Formula	Case	Functional	Remark	Mean Born effective charge of Y along a [e]	Mean Born effective charge of Y along b [e]	Mean Born effective charge of Y along c [e]	Mean Born effective charge of Sr along a [e]	Mean Born effective charge of Sr along b [e]	Mean Born effective charge of Sr along c [e]
perovskite SrZrO3 with 2 Y for Sr and 1 Sr vacancy in 8 formula units	lowest arrangement found, stress-free, space group Pm, pseudocubic axes a ≤ b ≤ c	PBEsol on r2SCAN+rVV10 geometries	not checked against measurements	3.87	3.60	3.70	2.43	2.45	2.55